Task: estimate the rev-vdW-DF2 result for atomic O on the Ru(10-10) surface (the most weakly bound atom of an adsorbed layer of 4.3 O atoms/nm² (3 per cell), with the others left on the surface, most stable site).
Answer: lowest of the three vibrational frequencies of O (host atoms fixed) 318 cm-1, wavenumber ν̃ of the second highest of three localised oxygen vibrations in a static lattice 341 cm-1 and O vib. freq. (fixed host, max. of 3 modes) 535 cm-1